G0W0 from r2SCAN, with spin-orbit coupling where it matters, averaged at 300 K, over all directions run on Pd₂HfS₆ (P-3m1), start: r²SCAN, carriers: electrons finished: mean electron mass by G0W0 = 0.64 mₑ
G0W0 from r2SCAN, with spin-orbit coupling where it matters, averaged at 300 K, over all directions run on CdGe2Se (Pmn21), start: r²SCAN, carriers: electrons finished: mean electron mass by G0W0 = 0.06 mₑ
G0W0 from r2SCAN, with spin-orbit coupling where it matters, averaged at 300 K, over all directions run on ThHf₈Se₁₈ (R-3m), start: r²SCAN, carriers: electrons finished: mean electron mass by G0W0 = 0.61 mₑ
G0W0 from r2SCAN, with spin-orbit coupling where it matters, averaged at 300 K, over all directions run on c-Zr₃N₄ (I-43d), start: r²SCAN, carriers: electrons finished: mean electron mass by G0W0 = 0.43 mₑ